Computed values

Compound  Space group  experimental value  Method  Remark  Heat of formation [eV per atom]
Ba2GeSe4  No. 11  -  GGA-PBEsol  -  -1.37
CaCu2  No. 74  -  r²SCAN  -  -0.09
Zn6SeS5  No. 189  -  HSE  -  -0.62
ordered Hf0.5Ti0.5Ge  No. 10  -  r²SCAN  -  -0.48
LaRu2Al2  No. 139  -  r²SCAN  -  -0.51
RhSn2  No. 225  -  WC  -  -0.45
indium monosulfide  No. 166  InS (Pnnm): formation enthalpy = -33 kcal/mol (298 K)  optB88-vdW  -  -0.64
Ge2As2O  No. 36  -  HSE  doubtful: two programs disagree under PBEsol  -0.38
GaB4P4Sb  No. 82  -  MS-B86bl  -  -0.21
MnPd5  No. 65  -  r²SCAN  -  -0.28
NiCu2Sn4  No. 12  -  PET-OMat-S (machine-learned potential)  -  -0.09
V2CuAl  No. 139  -  HSE  doubtful: it includes the strain energy of another functional's geometry  -0.18
ZnPd2Al4  No. 65  -  rev-vdW-DF2  -  -0.47
Ge3Sn2S5Se5  No. 156  -  r²SCAN+D3(BJ)  -  -0.33
BiSb5O8S  No. 1  -  GGA-PBEsol  -  -1.18
Rh2PtNiAl4  R-3m  -  r²SCAN  -  -0.96
Sc2PbSb  No. 166  -  DFT-LDA  -  -0.68
ordered AlP0.75Sb0.25  No. 25  -  GGA-PBEsol  -  -0.42
Hg2SnGeP4  I-4  -  PBEsol+D3(BJ)  -  0.05
Sc2SnN3  No. 71  -  PET-OMAD-S (machine-learned potential)  -  -1.17
Mg2HfTaN4  No. 10  -  MS-PBEl  doubtful: it includes the strain energy of another functional's geometry  -1.19
Ti3C2  R-3m  -  rev-vdW-DF2  doubtful: it includes the strain energy of another functional's geometry  -0.84
ZnPb2Se3  No. 164  -  SevenNet-l3i5 (machine-learned potential)  -  -0.48
Ti6HfAl  No. 187  -  r²SCAN  -  -0.07
CaYNi2As2  P-3m1  -  HSE  doubtful: it includes the strain energy of another functional's geometry  -1.09
BiGaSb2S6  No. 160  -  r²SCAN+D3(BJ)  -  -0.43
ZnAs2Te  No. 160  -  r²SCAN+rVV10  doubtful: it includes the strain energy of another functional's geometry  -0.11
Rh2AlSi2  No. 164  -  MACE-MPA-0 (machine-learned potential)  -  -0.72
LuWN3  No. 6  -  GGA-PBEsol  -  -1.04
Ag2HgPbTe4  I-42m  -  SG4  -  -0.01
MnCoGa  No. 107  -  GGA-PBEsol  -  -0.11
Ga2BiSbS4  No. 3  -  GGA-PBEsol  -  -0.45